DFT results

1. ε-NiIn in P6/mmm: DFT-r2SCAN main component V_zz of the EFG tensor at Ni 2.31 ×10²¹ V/m², asymmetry parameter of the electric field gradient at Ni 0.96, abs(C_Q) for Ni 9.05 MHz, frequency of the uppermost Ni NQR line 5.18 MHz